Calculated properties

## InScSe2 (Cm)
r²SCAN results
average volume per atom: 25.6 Å^3/atom

## OSSr2 (R-3m)
MS1 results
average volume per atom: 22.4 Å^3/atom

## LiNi2Sb (Fm-3m)
GGA-PBEsol results
average volume per atom: 12.9 Å^3/atom

## In4Sn (C2/m), +1.5% biaxial strain in the (001) plane
rev-vdW-DF2 results
average volume per atom: 27.5 Å^3/atom

## PSb3 (P-1)
rVV10 results
average volume per atom: 30.3 Å^3/atom

## AlFeO6Sr2 (Fm-3m)
GGA-PBEsol results
remark: not the ground state
average volume per atom: 10.6 Å^3/atom

## NPSc2 (P4/mmm), at 1.5 GPa
HSE results
average volume per atom: 15.0 Å^3/atom

## Al2B6Mg (P6/mmm)
HSE12s+SOC results
average volume per atom: 8.6 Å^3/atom